First-principles data

Fe2RhGe (space group F-43m) was studied in GGA-PBEsol, where its average phonon-limited current spin polarization equals 58 %, its highest spin polarisation of the phonon-limited conductivity along any direction equals 58 %, its magnitude of the mean phonon-limited current spin polarization equals 58 % and its electron-phonon resistivity at room temperature along the direction of highest conductivity equals 18.54 μΩ-cm.

Within GGA-PBEsol, Heusler Co2HfSn is found to have an average phonon-limited current spin polarization of 100 %, a highest spin polarisation of the phonon-limited conductivity along any direction of 100 %, a magnitude of the mean phonon-limited current spin polarization of 100 % and an electron-phonon resistivity at room temperature along the direction of highest conductivity of 27.31 μΩ-cm.